Calculated properties

Calculations on FePd3Pt2 (Cmmm) with r²SCAN yield a nearest neighbours (Fe–Pd) of 2.70 Å, a nearest neighbours (Pd–Pd) of 2.71 Å and a nearest neighbours (Pd–Pt) of 2.71 Å.